InGaZnO4 in the amorphous state, O atom (bonded to 1 In, 1 Ga and 2 Zn; 3.23 Å from the defect) at interstitial H (charge -1; as a hydroxyl; nearest metals Ga at 2.4 Å, Ga at 2.5 Å, Zn at 2.8 Å, Ga at 2.9 Å and Ga at 3.1 Å) / HSE06 on r²SCAN geometries (remark: such values missed their lab check; a learned potential made the glass; metals trap two of the electrons, and in HSE06 such forms are almost never as stable as charge +1) / C_Q(¹⁷O) 2.13 MHz